Simulation summary

[transition-state theory on r²SCAN+rVV10 (no better than guessing on published processes)] bare Mo(110) versus bare amorphous HfO2, initial uptake of MoO2Cl2 after the inhibitor (dimethylamino)trimethylsilane (100 Pa; a layer with a one-molecule gap in each cell wherever it stays, which leaves bare HfO2 with none), precursor at 10 Pa (remark: this method missed its lab check on sticking probabilities; first steps on ideal surfaces, not a film's selectivity; one patch of a glass that a learned potential made; this approach missed its lab check on selectivity; uptake on Mo(110) may be too high; uptake on bare HfO2 may be too high): log10 of the uptake rate on Mo(110) over that on bare HfO2 (250 °C) = 0.0, log10 of the uptake rate on Mo(110) over that on bare HfO2 (400 °C) = 0.0, log10 of the uptake rate on Mo(110) over that on bare HfO2 (550 °C) = 0.0